DFT results

With LAK on r2SCAN geometries, we obtain for an O atom (bonded to 2 In and 1 Zn; to 2 In and 2 Zn without the defect; 2.99 Å from the defect) at an O vacancy (charge +2; the missing O was bonded to 1 In and 2 Ga; nearest metals In at 2.3 Å, Ga at 2.5 Å, Zn at 2.9 Å, Ga at 3.1 Å and Ga at 3.5 Å) in amorphous InGaZnO4 of low density (5.53 g/cm³) (remark: such values missed their lab check; a learned potential made the glass) a C_Q(¹⁷O) of -4.84 MHz.